Calculated properties

product complex of the gas-phase ligand exchange Ti(CH3)CpCl2 + Al(CH3)3 → Ti(CH3)2CpCl + Al(CH3)2Cl, S = 0 by ωB97X-D3(BJ) → Al-Cl distance (bond that the reaction forms) 2.26 Å, Al-Cl Mayer bond order (bond that the reaction forms) 0.64
the reactant complex of the gas-phase protolysis AlCl3 + CH3C(O)OH → Al(CH3C(O)O)Cl2 + HCl, singlet by ωB97X-D3(BJ) → Al-Cl distance (bond that the reaction breaks) 2.16 Å, Al-Cl Mayer bond order (bond that the reaction breaks) 0.96, H-O distance (bond that the reaction breaks) 1.00 Å, H-O Mayer bond order (bond that the reaction breaks) 0.85, Al-O distance (bond that the reaction forms) 1.86 Å, Al-O Mayer bond order (bond that the reaction forms) 0.64